At the r²SCAN+rVV10 level, a single Co adatom on the Mo(110) surface whose outermost layer is one-quarter Sb (remark: the adatom is metastable, as it's lower once it enters or rearranges the surface; functionals disagree on its spin; the added element's arrangement is assumed) shows a distance to the closest Mo atom at the energetically most favorable site of 2.46 angstrom, a vertical adatom height in the most favourable adsorption site, referenced to the clean surface's outermost atom of 1.23 angstrom, a net atomic charge from Bader analysis at the most stable site of -0.15 e and an abs(ms) of the adatom from Hirshfeld partitioning, lowest-energy adsorption site of 1.99 μB.